DFT results

* LiBe4AlN4 (space group P2/m): DFT-r2SCAN energy above the lowest-energy combination of other phases 28 meV atom⁻¹
* (1 0 3) ScNi2Si2 surface (space group I4/mmm): RPBE E_ad of H using RPBE -0.23 eV, E_ad of N using RPBE -0.71 eV, DFT-RPBE ΔΔE_ads(H − N) 0.49 eV
* (10-10) LaNiCu4 surface (space group P-6m2): RPBE E_ad of C using RPBE 2.53 eV
* (0 0 1) Ba4Pd11Cd2 surface (space group C2/m): DFT-r2SCAN E_surf 0.27 J m⁻²